{"compound": "BaSrMgAg intermetallic", "space_group": "F-43m, cubic", "method": "r2SCAN", "wavelength of the dip in reflectivity [nm]": 650, "reflectivity at the dip [%]": 30}